DFT results

| compound | symmetry | system | functional | remark | hole mass (harmonic mean over directions) [m_e] |
|---|---|---|---|---|---|
| LaNbO4 | I41/a | +1% biaxial strain in the (001) plane | DFT (PBEsol) | doubtful | 2.304 |
| MgCo2O4 | Pmmn | -1.2% (100) biaxial strain | DFT (PBE) | doubtful | 3.238 |
| Na2PbO2 | C2/c | - | DFT (PBE) | doubtful | 7.274 |
| Ba2PbTiO6 | P4/mmm | at 8 GPa | r2SCAN meta-GGA | - | 1.221 |
| anti-Ruddlesden-Popper Ca4Sb2O | - | (001)-plane biaxial strain: +1.6%, cell clamped out of plane | GLLB-SC | - | 0.397 |
| SnSiO4 | Cmmm | - | PBE+U | - | 1.433 |
| Sc2In2AlBN6 | Cm | - | DFT (PBE) | - | 1.319 |
| MgGeO3 | P4mm | at 1.5 gigapascals | PBE+D3(BJ) | doubtful | 1.171 |